First-principles data

Q: What does HSE give for trigonal TiBaPoO6 [P312]?
A: The magnetic moment is 0.00 μ_B/atom.

Q: What does r2SCAN+rVV10 give for tetragonal Zr2Ba3Te2S5 [I4/mmm]?
A: The density is 4.87 g/cm³, the formation energy with respect to competing phases is 11 meV/atom and the cohesive energy of the solid is 5.34 eV atom⁻¹.